First-principles data

| crystal | symmetry | system | functional | ΔV/V [%] |
|---|---|---|---|---|
| Ge₂SbAlTe₅ | P3m1 | at 3 GPa | rVV10 | -6.142 |
| NbBiBa₂O₆ | P4/mmm | at 16 GPa | PBE | -10.36 |
| Mn₃CdTe₄ | P3̄m1 | at 3 GPa | PBE | -5.451 |
| Co₆MoW | P6̄m2 | at 20 GPa | PBE | -6.223 |
| L10 PtZn | P4/mmm | at 6 GPa | PBE | -3.129 |
| In2SeS | P-6m2 | at 1 GPa | PBE+D3(BJ) | -3.196 |
| SnHfO₄ | R3̄m | at 20 GPa | PBEsol | -6.939 |
| Al₂YLaO₆ | P4/mmm | at 5 GPa | PBEsol | -2.224 |
| PbSnPBi | R3m | at 3 GPa | PBE | -10.60 |
| PtTe₂ | P3̄m1 | at 4.5 GPa | PBE+D3(BJ) | -5.192 |
| NbLiNCl | P6̄m2 | at 6 GPa | PBEsol | -7.335 |
| Bi₅Hf₃La | P6̄2m | at 4.5 GPa | PBE | -10.09 |
| Zn₃Mg₂O₅ | R3̄m | at 6 GPa | PBE | -3.412 |
| AlTi₂Hf₂N₃ | P3̄m1 | at 8 GPa | PBEsol | -3.519 |
| NiCoTiSi₆ | P3m1 | at 7.5 GPa | PBE | -4.614 |
| PbSiP₂ | R3m | at 8 GPa | rVV10 | -16.47 |